According to DFT (r2SCAN), RhIrBaO6 (P312) (ε_[0001] = -0.5%, uniaxial) has a minimum optical phonon frequency ω_min at the Γ point (imaginary modes negative) of 86.29 cm-1.

At the DFT (PBEsol) level, Rh2ZrSc (P4/mmm) (remark: doubtful) shows an average Fermi velocity of 3.761 10⁵ m/s.

At the DFT (LDA) level, Ta4P4TeSe3 (C2) (remark: doubtful: it includes the strain energy of another functional's geometry) shows an enthalpy of mixing ΔH_mix from the Immm end members TaPSe and TaPTe of 19.57 meV per atom.

According to hybrid DFT (HSE06), GaIn3P3Sb (Pmm2) has a theoretical E_gap of 0.48 eV.

At the DFT (r2SCAN) level, Cd2Zn3S2Te3 (Cm) shows a harmonic average of the effective mass of holes over crystal directions of 0.398 m_0, a maximum zone-centre vibrational frequency of the computational cell of 295.9 cm-1 and an enthalpy of mixing ΔH_mix from the Imm2 end members Cd5S2Te3 and Zn5S2Te3 of 4.377 meV per atom.

At the DFT (r2SCAN) level, Al2GaIn2N5 (Imm2) (remark: without LO-TO splitting) shows a top zone-centre optical mode of 756 cm-1.

At the hybrid DFT (HSE06) level, Ag3Zr2 (P4/nmm) (biaxial ε∥ = -2%, (100) plane) shows a density of states within about 0.2 eV of the Fermi energy of 0.455 states/eV per atom, an E_strain of 3.900 meV per atom and a mean in-plane stress σ∥ (positive = tensile) of -1.674 GPa.

According to DFT (r2SCAN), HgMn2Mg3Se6 (P3m1) (remark: not the ground state) has a magnetization M of 0.83 Bohr magnetons per atom.